Computed values

According to B2GP-PLYP-D3(BJ)//ωB97X-D3(BJ), the gas-phase dissociative electron attachment e⁻ + PdH(hfac) → Pd(hfac)⁻ + H (hfac: hexafluoroacetylacetonato) (remark: not checked against measurements) has a thermochemical threshold at 0 K of 0.18 eV.
According to RPBE on rescaled r²SCAN geometries, a substrate-free layer, 3.1 nm thick, parallel to the (110) plane of ScAl (space group Pm-3m, No. 221) (13 atomic layers, 300 K, current along [1-10]) (remark: not checked against measurements) has a ballistic conductance normalised to width of 15.1 G₀/nm, an area-specific ballistic conductance G_bal/A of 0.373 ×10¹⁵ S/m², a per-area ballistic conductance ratio (G/A)/(G/A)_bulk of 0.961 and a (σ/τ)/(σ/τ)_bulk at equal constant τ of 0.792.
According to r²SCAN+rVV10//rev-vdW-DF2, CH2CH(CH2)NC(CH2)NC(CH2)CH2 adsorbed on the (010) surface of NiSi with mixed Ni/Si termination (lattice parameters b < a < c) (remark: the same calculation in rev-vdW-DF2 missed its lab check) has a formation energy referenced to gas-phase CH4, NH3 and H2 of 6.87 eV.
At the transition-state theory with Eckart tunneling on ωB97M-V//ωB97X-D3(BJ) level, the gas-phase protolysis Hf(N(CH3)2)4 + CH3CH(CH3)OH → Hf(CH3CH(CH3)O)(N(CH3)2)3 + HN(CH3)2 (remark: this method missed its lab check on rates; overstated, as the saddle lies below the reactants) shows a log10 rate constant (cm3 molecule-1 s-1, 100 °C, high-P limit) of -10.1, a log10 rate constant (cm3 molecule-1 s-1, 200 °C, high-P limit) of -11.3, a log10 rate constant (cm3 molecule-1 s-1, 300 °C, high-P limit) of -12.2 and a log10 rate constant (cm3 molecule-1 s-1, 400 °C, high-P limit) of -12.8.
According to DD-PBE0 on HSE06 geometries, rhodium replacing indium in bixbyite In2O3 (space group Ia-3, No. 206) (charge +2, spin 1, on the In site with 6 O at a mean 2.18 Å, about Ci symmetry, nucleus: In with 6 O at 2.10 to 2.27 Å, 3.87 Å from the atom with the most spin, mean of 2 alike) has an indium-115 quadrupole coupling constant eQV_zz/h of -158 MHz and a net spin within the atom's Voronoi cell of 0.000 electrons.
At the DD-r²SCAN level, rhenium replacing aluminum in AlN (net spin 4 μB at charge 0 and 5 μB at charge -1, in a metastable form at charge 0) shows a mass-weighted displacement ΔQ between charge states 0 and -1 of 3.50 amu^½ Å and a max. atomic displacement, 0/-1 of 0.26 Å.
At the RPBE//r²SCAN+rVV10 level, the removal of one surface atom as Rh(g) on initially bare Rh(100), after adsorbing 20.9 H per nm² (1.15 nm² cell) (remark: not checked against measurements; an upper bound; r2SCAN+rVV10's magnetism here may be an artefact) shows an energy of removal at the most favourable site found, using surface ligands where any are needed of 6.40 eV.
According to r²SCAN, As on Al's site at the As core of the 90° Shockley partial in AlAs (space group F-43m, No. 216) (Burgers vector 1/6⟨112⟩, line along ⟨110⟩, glide plane (111), core structure: glide set, with the double-period reconstruction, one defect per 16.1 Å of line) (remark: this method missed its lab check in Si) has an Eb to the dislocation (Eb > 0 attractive), EF at midgap, q_core = 0, q_bulk = +1 of 1.02 eV and a defect–dislocation binding energy for q = 0, positive for attraction of 0.98 eV.
According to DD-PBE0 on HSE06 geometries, carbon replacing aluminum adjacent to hafnium replacing aluminum in α-Al2O3 (charge +1, spin 1/2, about C3 symmetry, nucleus: Hf with 6 O at 1.99 to 2.08 Å, part of the defect, 3.09 Å from the atom with the most spin) (remark: this charge is never the stable one) has a net spin within the atom's Voronoi cell of 0.003 electrons.
According to r²SCAN+rVV10, the etch step *Zr + *OH + HCl(g) + H2O(g) → *Zr-Cl + H2O(g) + H2O(g) (HCl turning OH into H2O, with H2O as the proton's relay) on hydroxylated monoclinic ZrO2(001) (7.5 nm⁻² bridging OH) (1.07 nm² cell) has a change in supercell dipole along the outward surface normal, from the pre-reaction surface to the post-reaction surface free of gaseous products of -0.30 e Å.
At the r²SCAN level, Sb on Ru's site in amorphous Ru80P20 (mean over sites) (remark: a learned potential made the glass) shows a Bader effective charge of Sb, positive for electron loss of 0.49 e, a Bader atomic volume of Sb of 16.1 Å³, a magnetic moment of Sb of 0 μB and a nearest-neighbor distance of Sb of 2.58 Å.
At the r²SCAN level, a free-standing 1.17 nm thick (110) film of Nb (space group Im-3m) (5 atomic layers, with 6.4 N atoms/nm² adsorbed in an ordered layer on the top face, 300 K, current along [1-1-1]) (remark: not checked against measurements; magnetic here, unlike the bulk, perhaps spuriously; functionals differ widely on its moments) shows a ballistic conductance per width G/W at -0.2 eV relative to the Fermi level of 16.0 G₀/nm, a ballistic conductance per width G/W at -0.1 eV relative to the Fermi level of 15.1 G₀/nm, a ballistic conductance per width G/W at +0.1 eV relative to the Fermi level of 14.1 G₀/nm and a ballistic conductance per width G/W at +0.2 eV relative to the Fermi level of 14.7 G₀/nm.
At the r²SCAN+rVV10 level, the reaction GeCl4(g) → GeCl3* + Cl* (dissociative adsorption; GeCl3 goes to the Ge rest atom and Cl to the Ge adatom) at an adatom and the nearest rest atom (bare Ge and bare Ge) on adatom-reconstructed clean Ge(111)-2×2 (1.66 nm² cell) (remark: not checked against measurements) shows a pre-reaction adsorption energy, negative when bound of -0.52 eV and a product energy referenced to the separated reactants of -1.98 eV.
At the CCSD(T)//ωB97X-D3(BJ) level, the gas-phase silylation reaction RhCl3 + SiHCl3 → Rh(SiCl3)Cl2 + HCl (remark: not checked against measurements; a ground state's spin is unsure) shows a molar reaction enthalpy ΔrH at T = 298 K of -88.1 kJ/mol.
At the r²SCAN level, hydrogen interstitial (H_i) in amorphous In-Sn oxide with In:Sn = 9:1 (charge -1, as a hydroxyl whose O is bonded to In at 2.20 Å, In at 2.26 Å, In at 2.35 Å, with the next O 1.68 Å from H) (remark: a learned potential made the glass; this method's wavenumbers just missed their lab check) shows a harmonic O-H stretching frequency of 3012 cm-1, a length of the O–H bond of 1.001 Å and a QTAIM charge of H of 0.60 e.
At the PBEsol on HSE06 geometries level, calcium replacing hafnium adjacent to titanium replacing hafnium in m-HfO2 (charge -1, spin 1/2, about C1 symmetry, nucleus: O with 1 Ti at 1.87 Å, 1 Hf at 2.12 Å and 1 Ca at 2.53 Å, 2.16 Å from the atom with the most spin) (remark: this charge is never the stable one) shows a ¹⁷O Fermi contact term of -33.0 MHz, a uniaxial hyperfine constant b of the oxygen-17 nucleus (A∥ = a + 2b) of -56.4 MHz, an eQV_zz/h at the ¹⁷O nucleus of -5.41 MHz and a net spin within the atom's Voronoi cell of 0.369 electrons.
At the LAK on r²SCAN geometries level, crystalline InGaZnO4 (R3m) containing 7.7×10²⁰ cm⁻³ of substitutional W on 6.25% of the Zn positions (crystal with Ga and Zn in separate layers, periodic array of neutral dopants, at the undoped r2SCAN lattice, site symmetry 3m, no spin-orbit coupling) (remark: not checked against measurements) shows a ratio of doped to pristine band group velocity at the Fermi level, with supercell folding corrected for of 1, an unfolded spectral weight at the Fermi wave vector kF of 98 %, a W-projected weight of the band at EF of 0.9 % and a projected weight of the undoped band on the atom to be replaced, at the Fermi surface of 0.5 %.
At the detailed balance with unit sticking on RPBE//rev-vdW-DF2 level, Cu(hfac)2 adsorbed on Al/Cu-terminated η2-CuAl(001) (axes b < c < a) (hfac: hexafluoroacetylacetonate) (remark: the same calculation in rev-vdW-DF2 missed its lab check on binding energies) shows a log10 of the desorption rate constant in s⁻¹ at 200 °C of -8.3, a log10 of the desorption rate constant in s⁻¹ at 300 °C of -3.5 and a log10 of the desorption rate constant in s⁻¹ at 400 °C of -0.2.
According to ωB97M-V/SMD//B3LYP-D4, the splitting of Si(OH)3-OGe(OH)3 (model cluster for the oxide of SiGe) at its Si–O bond by H3PO4 together with H3O⁺ in aqueous medium (3 further explicit waters, etchant at 1 mol/L, its parts already together, associative path) (remark: this method missed its lab check) has a gas-phase electronic term ΔE‡_gas of the Gibbs energy of activation at 25 °C of -54.3 kJ/mol, an implicit solvation contribution to the free energy barrier at 25 °C of 37.3 kJ/mol, a ΔZPE‡ at 25 °C of 11.7 kJ/mol, a thermal enthalpy contribution to the Gibbs free energy of activation at 25 °C of -5.8 kJ/mol and an activation entropy term −TΔS‡ at 25 °C of 72.4 kJ/mol.
According to HSE, interstitial H (charge 0; as H on metal; nearest metals Zn at 1.9 Å, Zn at 1.9 Å, Zn at 2.8 Å, Ga at 2.9 Å and Ga at 3.4 Å) in amorphous Ga-Zn mixed oxide with a molar Ga-to-Zn ratio of 1:2 (remark: not checked against measurements; a learned potential made the glass; the structure isn't a minimum in HSE06) has an energy above the mean of the adjacent charge states, positive if this form is never stable, only the hydride counted at -1 of 1.78 eV.
At the rev-vdW-DF2 level, SiH2Cl adsorbed on silicon-terminated CoSi2(111) with a precoverage of 3.4 ethylcyclopentadienyl per nm² (1.49 nm² cell) (remark: the layer has a lower arrangement that the search missed) shows a nearest surface Co distance from adsorbate Si of 2.30 Å, a shortest adsorbate-surface Si-Si bond length of 2.57 Å, a max. Si-H bond length (adsorbate) of 1.51 Å and a silicon–chlorine bond length in the adsorbate of 2.18 Å.
At the LAK on r²SCAN geometries level, an H atom (neighbours In at 1.81 Å (which has 5 O), Ga at 1.89 Å (4 O); nearest O at 2.46 and 2.49 Å) at interstitial H (charge -1; as H on metal; nearest metals In at 1.8 Å, Ga at 1.9 Å, Ga at 2.6 Å, In at 2.7 Å and Ga at 3.2 Å) in amorphous In-Ga oxide (In:Ga = 1:2) (remark: such values missed their lab check, which had only other elements; a learned potential made the glass; usually not the lowest form at this charge) shows a NQCC C_Q for ²H of 0.053 MHz and a quadrupolar asymmetry parameter ηQ of 0.48.
At the DD-PBE0 on HSE06 geometries level, a boron antisite on the nitrogen site adjacent to a boron antisite on the nitrogen site in hexagonal BN (at the measured lattice, charge -1, spin 1/2, about Cs symmetry, nucleus: N with 3 B at 1.38 to 1.43 Å, 2.53 Å from the atom with the most spin) shows an isotropic ¹⁴N hfcc of -1.40 MHz, a dipolar hyperfine coupling T of ¹⁴N (A∥ = A_iso + 2T) of -0.35 MHz, a CQ(¹⁴N) of 0.94 MHz and a net spin within the atom's Voronoi cell of -0.003 electrons.
At the r²SCAN level, a Ga atom (bonded to 5 O at 1.87 to 1.97 Å) in amorphous Ga2O3 (defect-free, quenched sample 8) (remark: such values missed their lab check; a learned potential made the glass) shows a nuclear quadrupole coupling constant C_Q of ⁷¹Ga of -10.9 MHz and a quadrupolar asymmetry parameter ηQ of 0.38.